Compound  Space group  System  Method  Remark  Result
NbO₆ScSr₂(010) surface  P2₁/c  5.7-Å-thick slab  DFT-HSE06  -  theoretical minimum direct energy gap 4.569 eV
Mg2Zr3O8  C2/m  Sb substituting for Zr (site 2 of 2), 1 in 6  vdW-DF2  doubtful  net magnetic moment of the simulation cell (spin only) 0.457 Bohr magnetons; max. atomic spin moment m_s 0.114 Bohr magnetons
Ba₅GaMg₄  P4/mmm  -  PET-OMAD-S (machine-learned potential)  -  lowest zone-centre optic mode frequency (negative when imaginary) 29.73 cm⁻¹
GaMo₂Ta₄Zn₃  Amm2  -  DFT-r2SCAN  -  a-axis length 3.454 angstrom; b 9.537 angstrom; unit-cell edge length c 9.573 angstrom; average distance from Ga to its 9 nearest neighbors 2.633 angstrom; average distance from Zn to its 9 nearest neighbors 2.624 angstrom
GeSi₂Sn₂  C2/m  Sb_Ge center, 1 of 6 replaced  rev-vdW-DF2  doubtful: it includes the strain energy of another functional's geometry  substitution energy 0.76 eV
Al₂Mo₇Nb₅Pt₂  Pm  -  DFT-r2SCAN  -  density of states within about 0.4 eV of the Fermi energy 0.872 states/eV per atom
BNi₂Pd  Cmcm  -  DFT-PBEsol  -  volume 10.1 Å³/atom
PbSnSTe  P-1  As substituting for Te (next to 4 Pb and 2 Sn), 1 in 8  DFT-HSE06  doubtful: it includes the strain energy of another functional's geometry  substitution energy 0.92 eV
double perovskite InO₆SbSr₂  -  Sr_Sb⁰ center, 40-atom simulation cell  r2SCAN+D3(BJ)-ATM  -  net magnetic moment of the simulation cell (spin only) 3 Bohr magnetons; max. atomic spin moment m_s 0.360 Bohr magnetons
Lu₄O₁₂Zr₃  P1̄  Zr_Lu⁰ center (site 1 of 2), 38-site supercell, all Δμ = 0 relative to the elemental phases  rMS-RPBEl  doubtful: it includes the strain energy of another functional's geometry  formation energy 1.80 eV
dhcp FeH(112̄0) surface  P6₃/mmc  6.5-Å-thick slab  HISS  -  theoretical VBM–CBM gap 0.00 eV
PRuTa  Pnma  Ru_Ta⁰ center, 24-site supercell, all Δμ = 0 relative to the elemental phases  TM  doubtful: it includes the strain energy of another functional's geometry  formation energy 1.38 eV
Al₄IrNiRu₄(110) surface  P4mm  4.1-Å-thick slab  DFT-r2SCAN  -  electron work function 4.79 eV
AuInSb  F4̄3m  -  r2SCAN+D3(BJ)-ATM+SOC  -  density of states within about 0.4 eV of the Fermi energy 0.500 states/eV per atom
BaSrIrGa  Cm  -  DFT-r2SCAN  -  density of states within about 0.4 eV of the Fermi energy 0.786 states/eV per atom; Hill-averaged shear modulus G_H 7.23 GPa; aggregate Young's modulus Y (VRH) 19.77 GPa; Poisson's ratio ν_H in the Hill approximation 0.367; polycrystalline longitudinal sound velocity 2.448 km s⁻¹; shear sound speed (polycrystalline) 1.121 km s⁻¹
GaGe₃Te₄Y₈  R3̄m  Si_Ge center, 1 of 6 replaced  DFT-HSE06  -  density of states within about 0.4 eV of the Fermi energy 0.307 states/eV per atom